Calculated properties

The (11-20) surface of InAlSbAs [P3m1] (8.6 Å film) was studied in GGA-PBEsol, where its computed direct gap Eg,dir equals 1.170 eV.